First-principles data

We ran DFT-PBEsol on orthorhombic MoWO6 in Pmma, no. 51 (33% unlike-species pairs, Pmma ordering) (remark: doubtful) and found that its average DOS within approximately ±0.4 eV of the Fermi level is 0.050 states/eV per atom. We ran PBE+D3(BJ) on Ti3MoS8 in P-6m2 (+0.8% uniaxial strain along [11-20]) (remark: doubtful) and found that its average DOS within approximately ±0.4 eV of the Fermi level is 0.268 states/eV per atom. When monoclinic Th2Sb2TeSe in P21/m, no. 11 (pressure: 3 GPa) is calculated with DFT (r2SCAN), the average DOS within approximately ±0.4 eV of the Fermi level is 0.455 states/eV per atom. We ran DFT (LDA) on KCd13 in Fm-3c and found that its average DOS within approximately ±0.4 eV of the Fermi level is 0.240 states/eV per atom. We ran DFT (r2SCAN) on hexagonal ReTi2WS8 in P-6m2, no. 187 ((0001) in-plane biaxial strain of +1.6%) (remark: doubtful: the average over energy may be far from the value at the Fermi level itself, and can even change the other way) and found that its average DOS within approximately ±0.4 eV of the Fermi level is 0.310 states/eV per atom and its spin polarization around the Fermi energy is 33.25 %. When monoclinic Sn8C5Ge3 in Pm, no. 6 (pressure: 10 GPa) is calculated with DFT (LDA), the average DOS within approximately ±0.4 eV of the Fermi level is 0.290 states/eV per atom. We ran DFT-PBEsol on PtNi3Si4 in Pm (-0.8% biaxial strain in the (001) plane) and found that its average DOS within approximately ±0.4 eV of the Fermi level is 0.280 states/eV per atom, its strain energy per atom is 1.647 meV atom⁻¹ and its mean biaxial stress (tension positive) is -2.475 GPa. We ran rSCAN on orthorhombic Ni3Pt4Fe3Mn2 in Amm2, no. 38 and found that its average DOS within approximately ±0.4 eV of the Fermi level is 0.672 states/eV per atom, its spin polarization around the Fermi energy is -53.17 % and its maximum atom-resolved spin moment is 3.765 μ_B. We ran DFT-PBE on monoclinic Sn3N2P2 in Pm, no. 6 and found that its average DOS within approximately ±0.4 eV of the Fermi level is 0.183 states/eV per atom. When tetragonal Al8Mn4Lu in I4/mmm, no. 139 (pressure: 4 GPa) is calculated with DFT-PBE, the average DOS within approximately ±0.4 eV of the Fermi level is 0.612 states/eV per atom. When trigonal In4Cu7Ni in P-3m1, no. 164 is calculated with DFT (LDA), the average DOS within approximately ±0.4 eV of the Fermi level is 0.266 states/eV per atom. When TaVNbCN2 in Amm2 (+3% biaxial strain in the (010) plane, other dimensions held) is calculated with DFT (r2SCAN), the average DOS within approximately ±0.4 eV of the Fermi level is 0.294 states/eV per atom, the strain energy per atom is 38.65 meV atom⁻¹ and the mean biaxial stress (tension positive) is 17.97 GPa.